{"formula": "Ta3Sn", "sg": "P4/mmm", "case": "neutral tantalum vacancy (site 1 of 2), 32 atoms per supercell", "xc": "PBEsol", "average DOS within approximately ±0.4 eV of the Fermi level [states/eV per atom]": 0.726}
{"formula": "MgLaPt4Al2", "sg": "R-3m", "case": "neutral interstitial platinum, 32 atoms per supercell", "xc": "LDA", "average DOS within approximately ±0.4 eV of the Fermi level [states/eV per atom]": 0.387}
{"formula": "FeIr5", "sg": "P4/mmm", "case": "Ni substituting for Fe, 1 in 8", "xc": "PBEsol", "average DOS within approximately ±0.4 eV of the Fermi level [states/eV per atom]": 0.987, "near-E_F spin polarization [%]": 0.62, "net magnetic moment of the simulation cell (spin only) [μB]": 3.142, "largest single-site spin moment (m_max) [μB]": 2.256}
{"formula": "Co7Pd3", "sg": "P-6m2", "case": "iron replacing cobalt (site 3 of 4), 14.3% Fe substitution", "xc": "PBEsol", "average DOS within approximately ±0.4 eV of the Fermi level [states/eV per atom]": 0.977, "near-E_F spin polarization [%]": -57.69, "net magnetic moment of the simulation cell (spin only) [μB]": 13.84, "largest single-site spin moment (m_max) [μB]": 2.813}
{"formula": "AuInSn", "sg": "Cm", "case": "Pb substituting for In (site 2 of 4), 1 in 12", "xc": "HISS", "average DOS within approximately ±0.4 eV of the Fermi level [states/eV per atom]": 0.303}
{"formula": "Ta2Nb2V3C7", "sg": "R-3m", "case": "lead replacing vanadium (site 2 of 2), 16.7% Pb substitution", "xc": "PBEsol", "average DOS within approximately ±0.4 eV of the Fermi level [states/eV per atom]": 0.416}
{"formula": "Sc4Ir3Ni", "sg": "I4/mmm", "case": "cobalt replacing iridium (site 1 of 2), 1 out of 12", "xc": "HSE06", "average DOS within approximately ±0.4 eV of the Fermi level [states/eV per atom]": 0.321}
{"formula": "Sr3CaAl8", "sg": "P3m1", "case": "lead replacing aluminum (site 1 of 4), 1 out of 24", "xc": "optB86b-vdW", "average DOS within approximately ±0.4 eV of the Fermi level [states/eV per atom]": 0.501}
{"formula": "Fe8Pt", "sg": "I4/mmm", "case": "neutral platinum-on-iron antisite defect (next to 12 Fe and 2 Pt), 27 atoms per supercell", "xc": "r2SCAN", "average DOS within approximately ±0.4 eV of the Fermi level [states/eV per atom]": 0.553, "near-E_F spin polarization [%]": -54.58, "net magnetic moment of the simulation cell (spin only) [μB]": 65.25, "largest single-site spin moment (m_max) [μB]": 2.998}
{"formula": "Pd6AuSb2", "sg": "C2/m", "case": "neutral Pd vacancy (next to 1 Au, 8 Pd and 3 Sb), 36-atom cell", "xc": "r2SCAN", "average DOS within approximately ±0.4 eV of the Fermi level [states/eV per atom]": 0.432}
{"formula": "RhNiAl2", "sg": "P4/mmm", "xc": "HSE03", "remark": "doubtful: the average over energy may be far from the value at the Fermi level itself, and can even change the other way", "average DOS within approximately ±0.4 eV of the Fermi level [states/eV per atom]": 0.397}
{"formula": "Bi4P3Se", "sg": "Pm", "xc": "HSE06", "average DOS within approximately ±0.4 eV of the Fermi level [states/eV per atom]": 0.282}
{"formula": "PdAl2", "sg": "Fm-3m", "xc": "PBEsol", "average DOS within approximately ±0.4 eV of the Fermi level [states/eV per atom]": 0.395}
{"formula": "In2Se", "sg": "P-3m1", "case": "Pb substituting for In, 1 in 18", "xc": "r2SCAN", "average DOS within approximately ±0.4 eV of the Fermi level [states/eV per atom]": 0.283}
{"formula": "Ta2WMo2", "sg": "Fmm2", "xc": "r2SCAN", "average DOS within approximately ±0.4 eV of the Fermi level [states/eV per atom]": 0.597}
{"formula": "IrNi2", "sg": "I4/mmm", "case": "platinum replacing iridium, 5.88% Pt substitution", "xc": "optB86b-vdW", "average DOS within approximately ±0.4 eV of the Fermi level [states/eV per atom]": 1.690}
{"formula": "HfZrSbAs", "sg": "P63mc", "case": "Ti substituting for Zr, 1 in 8", "xc": "LDA", "average DOS within approximately ±0.4 eV of the Fermi level [states/eV per atom]": 0.336}
{"formula": "1T-TaS2", "case": "oxygen replacing sulfur, 25% O substitution", "xc": "LDA", "average DOS within approximately ±0.4 eV of the Fermi level [states/eV per atom]": 0.536}
{"formula": "Ni3Au5", "sg": "Cmmm", "case": "Cd substituting for Au (site 1 of 3), 1 in 20", "xc": "PBEsol", "average DOS within approximately ±0.4 eV of the Fermi level [states/eV per atom]": 1.345, "net magnetic moment of the simulation cell (spin only) [μB]": 0.000, "largest single-site spin moment (m_max) [μB]": 0.000}
{"formula": "SnSi5C2Ge4", "sg": "P3m1", "case": "neutral germanium vacancy (site 2 of 4), 36 atoms per supercell", "xc": "HSE06", "average DOS within approximately ±0.4 eV of the Fermi level [states/eV per atom]": 0.115}
{"formula": "TiTaGe", "sg": "I4/mmm", "case": "Nb substituting for Ta, 1 in 10", "xc": "r2SCAN-L", "average DOS within approximately ±0.4 eV of the Fermi level [states/eV per atom]": 0.623}
{"formula": "LaRu4Cu3O12", "sg": "Im-3", "case": "N substituting for O, 1 in 24", "xc": "PBEsol", "average DOS within approximately ±0.4 eV of the Fermi level [states/eV per atom]": 0.710}
{"formula": "Mg2Ga", "sg": "P31c", "xc": "HSE06", "average DOS within approximately ±0.4 eV of the Fermi level [states/eV per atom]": 0.279}
{"formula": "Hf4Mn2Fe3Co3", "sg": "P-1", "xc": "HSE06", "average DOS within approximately ±0.4 eV of the Fermi level [states/eV per atom]": 0.330, "near-E_F spin polarization [%]": 14.32, "largest single-site spin moment (m_max) [μB]": 3.213}
{"formula": "W3Mo3Al2", "sg": "R32", "case": "neutral tungsten vacancy, 32 atoms per supercell", "xc": "rSCAN", "average DOS within approximately ±0.4 eV of the Fermi level [states/eV per atom]": 0.498}
{"formula": "1T-TiTe2", "case": "selenium replacing tellurium, 1 out of 18", "xc": "HSE06+D3(BJ)", "average DOS within approximately ±0.4 eV of the Fermi level [states/eV per atom]": 0.278}
{"formula": "BaSr3Cu2", "sg": "C2/m", "case": "palladium replacing copper (site 2 of 2), 1 out of 12", "xc": "LDA", "average DOS within approximately ±0.4 eV of the Fermi level [states/eV per atom]": 0.699}
{"formula": "Pt3Ni", "sg": "P-6m2", "case": "neutral platinum vacancy (next to 3 Ni and 9 Pt), 36 atoms per supercell", "xc": "PBEsol", "average DOS within approximately ±0.4 eV of the Fermi level [states/eV per atom]": 1.540, "near-E_F spin polarization [%]": -34.95, "largest single-site spin moment (m_max) [μB]": 0.921}
{"formula": "Sc2HfIr2", "sg": "P-3m1", "xc": "HSE06", "average DOS within approximately ±0.4 eV of the Fermi level [states/eV per atom]": 0.516}
{"formula": "Ca3Pd9B2Ge", "sg": "P-3", "xc": "r2SCAN+SOC", "average DOS within approximately ±0.4 eV of the Fermi level [states/eV per atom]": 0.322}
{"formula": "PtAg7", "sg": "Fm-3m", "case": "neutral silver vacancy (next to 10 Ag and 2 Pt), 32 atoms per supercell", "xc": "r2SCAN", "average DOS within approximately ±0.4 eV of the Fermi level [states/eV per atom]": 0.240}
{"formula": "ScTe", "sg": "P6_3/mmc", "xc": "r2SCAN", "average DOS within approximately ±0.4 eV of the Fermi level [states/eV per atom]": 0.655}